{"formula": "TlNdTe2", "sg": "R-3m", "xc": "r2SCAN+rVV10", "ΔH_f [eV/atom]": -1.26}
{"formula": "SrAs", "sg": "No. 189", "xc": "r2SCAN+rVV10", "ΔH_f [eV/atom]": -1.30}
{"formula": "C49 HfSi2", "sg": "No. 63", "xc": "DFT-PBEsol", "ω_log [meV]": 23.7, "twice the first moment of the Eliashberg function α²F(ω) [meV²]": 201}
{"formula": "PbSnTa2S4", "sg": "P-3m1", "xc": "DFT (r2SCAN)", "density [g cm⁻³]": 7.88, "decomposition energy ΔE_d (compound minus competing phases) [meV atom⁻¹]": 20, "atomisation energy per atom [eV/atom]": 5.20, "DOS at E_F [per eV per atom]": 0.27}